## BaB2O4 (space group R3c)
r2SCAN results
calculated density: 3.83 g/cm^3
ΔE vs. competing phases: 8 meV/atom
cohesive energy (E_coh): 6.58 eV atom⁻¹
experimental value: density 3.849 g/cm³ (β)

## OsTcTa₂ (space group #225)
r2SCAN results
calculated density: 17.00 g/cm^3
ΔE vs. competing phases: 10 meV/atom
cohesive energy (E_coh): 8.01 eV atom⁻¹
N(E_F): 0.52 per eV per atom